First-principles data

Formula; Symmetry; Method; Remark; Result
Cu2Be2Te3; I-4m2; HSE06+D3; -; magnetic moment 0.00 μB/atom
BiNaO₂; #15; r2SCAN+rVV10; -; magnetic moment 0.00 μB/atom
Ba–O in 10 nm of Ga21In15N36; -; VASP (PBE+U); -; level above the valence edge 0.5556 eV
BaBAsO₅; #152; r²SCAN; -; formation energy -2.40 eV/atom
Al₃GaAs₄ (0.6 µm, 1e15 cm⁻³ doping); -; GGA-PBEsol; -; energy above the binaries 3.2 meV per atom
Cs2SnO2; P-1; HSE; -; computed band gap 2.64 eV
Ga₃NiCo; #156; r²SCAN; -; energy above competing phases 15 meV/atom
NbN/(AlN)_7/GaN (ε = −2.4%, In in channel layer no. 2); -; GGA-PBEsol; planes in order from the GaN; "sheet density 17.6 10¹²/cm²; mean barrier height 1.78 eV; least buckling of a nitride plane 0.60 Å; depth of the electron gas 3.62 Å; subband splitting 1.06 eV"
GaPt₅P; #123; r²SCAN; -; magnetic moment 0.00 μB/atom
AlRe₂(105) surface; #139; GGA-PBE; -; surface energy 2.86 J/m2
Bi2MgGeO6; R3; r²SCAN; -; "density 8.40 g/cm³; energy above competing phases 49 meV/atom; cohesive energy 4.51 eV/atom"
as-grown diamond (C) with 10^18.25 cm⁻³ B doping (growth temperature 1410 °C); -; VASP (PBEsol with hybrid band edges); -; "log10 of the holes per cm³ 15.87; log10 of the solubility per cm³ 19.16; supersaturation -0.531 eV"